LiFe2Cl6 (C2) | r2SCAN+U+rVV10 | magnetization M: 0.0 μ_B/atom
MgGaAlO4 (P4122) | DFT-r2SCAN | average volume per atom: 10 Å3/atom
Hf2Pd3Cu4 (C2/m) | DFT-r2SCAN | reflectance at 450 nm: 51 % | reflectance at 550 nm: 49 % | reflectance at 633 nm: 48 % | reflectance at 650 nm: 48 %
NaTl2 (I4/mmm) | DFT-r2SCAN | volume-normalized absorption cross section of a small nanosphere in water (400–700 nm): 9.9 μm²/μm³ | volume-normalized absorption cross section of a small nanosphere in water (700–1350 nm): 5.5 μm²/μm³
NaNiInCl6 (P-31c) | r2SCAN+U shifted to the HSE06 gap | n(0): 1.77 | high-frequency dielectric constant: 3.13 | index of refraction at 589 nm: 1.80 | static electronic birefringence: 0.031 | refractive-index anisotropy at 589 nm: 0.035 | reciprocal dispersive power: 37
YAgS2 (Pnma) | r2SCAN shifted to the HSE06 gap | theoretical blueshift of the absorption onset from the bandgap: 0.41 eV | absorption threshold for vertical transitions at α = 10 μm⁻¹: 3.06 eV | α_dir(589 nm): 0.050 per μm | limiting efficiency of a 0.5-micrometre-thick solar cell based on the direct absorption spectrum: 14.6 %
C30H34O2 (P-1) | r2SCAN+rVV10 shifted to the HSE06 gap | n(0): 1.76 | high-frequency dielectric constant: 3.09 | index of refraction at 589 nm: 1.80 | static electronic birefringence: 0.234 | refractive-index anisotropy at 589 nm: 0.273 | reciprocal dispersive power: 21
alpha-alane (AlH3) | r2SCAN + spin-orbit coupling | spin splitting of the valence band: 0.00 meV | coefficient α of the SOC-induced valence-band spin splitting: 0.00 eV Å | conduction-band spin splitting: 0.00 meV | spin-splitting strength α in the conduction band: 0.00 eV Å
Y2CuAu4Ga3 (P-4m2) | DFT-r2SCAN | spectral position of the reflectivity minimum: 440 nm | reflectance at the dip minimum: 39 %
Sr2NCl (R-3m) | DFT-HSE06 | theoretical min. direct gap: 2.92 eV | theoretical band-gap energy (incl. SOC): 2.90 eV
TaNbIr2 (P4/mmm) | DFT-r2SCAN | average Bader volume per Ta atom: 12.9 Å³ | average Bader volume per Nb atom: 12.5 Å³ | average Bader volume per Ir atom: 18.9 Å³
La3Ga4Si4 (C2/m) | DFT-r2SCAN | volume-normalized absorption cross section of a small nanosphere in water (400–700 nm): 14 μm²/μm³ | volume-normalized absorption cross section of a small nanosphere in water (700–1350 nm): 4.9 μm²/μm³